Computed values

[HSE06 with independent particles, at long wavelengths] MnSe in P63mc: long-wave birefringence by independent particles on HSE06's bands = 0.038, long-wave refractive index by independent particles on HSE06's bands = 2.26 [experiment: MnSe (Fm-3m): refractive index = 3.12 (at 589 nm)]
[HSE06 with independent particles, at long wavelengths] CsGe8H in #10: long-wave birefringence by independent particles on HSE06's bands = 0.270, long-wave refractive index by independent particles on HSE06's bands = 3.41
[HSE06 with independent particles, at long wavelengths] Pb5Cu2Se6 in #8: long-wave birefringence by independent particles on HSE06's bands = 0.260, long-wave refractive index by independent particles on HSE06's bands = 3.60
[HSE06 with independent particles, at long wavelengths] BaPdF5 in C2/c: long-wave birefringence by independent particles on HSE06's bands = 0.399, long-wave refractive index by independent particles on HSE06's bands = 1.83
[HSE06 with independent particles, at long wavelengths] YCrO4F in C2/m: long-wave birefringence by independent particles on HSE06's bands = 0.113, long-wave refractive index by independent particles on HSE06's bands = 1.92